PBEsol ΔSCF on r2SCAN+rVV10 geometries run on bare, unpassivated (0001) surface of the α polymorph of Al2O3, surface Al atom (bonded to 3 O, and to Cl of the adsorbate; 0.5 Å above the adsorbate-free surface's top heavy atom) beside intact adsorbed BCl3, surface coverage 0.73 nm⁻² (remark: its lab check passed, but had no case like this; at best metastable, as a reacted form is lower; a bond of the surface opens) finished: Al 2p3/2 core-level shift with respect to the substrate line = 0.94 eV